Simulation summary

Na1 Sb1 Se1 Te1, atomically thin sheet, -2.4% uniaxial strain along a shortest lattice vector / RPBE / hole mass (harmonic mean over directions) 0.280 m_e / energy relative to the unstrained cell 3.029 meV/atom / uniaxial stress, positive in tension -1.549 N/m
Be1 F6 Pd1 (space group R-3) / revPBE / hole mass (harmonic mean over directions) 3.170 m_e
HfSSe (space group P3m1), +1.5% biaxial strain in the (0001) plane / DFT-LDA / hole mass (harmonic mean over directions) 0.256 m_e
C5 Si3 Ti2 (space group R3m) / r2SCAN meta-GGA (remark: doubtful) / hole mass (harmonic mean over directions) 1.628 m_e
NiHfO3 (space group R-3) / DFT (PBE) (remark: doubtful) / hole mass (harmonic mean over directions) 5.573 m_e
W4SeTe7 (space group P3m1), -3% uniaxial strain along [1-100] / DFT-LDA (remark: doubtful) / hole mass (harmonic mean over directions) 0.624 m_e
Al1 As2 Ga2 P1 (space group Pm), -1% biaxial strain in the (001) plane / PBE+D3(BJ) / hole mass (harmonic mean over directions) 0.170 m_e
O3 Sc1 Y1 (space group P3m1) / DFT (PBE) / hole mass (harmonic mean over directions) 0.919 m_e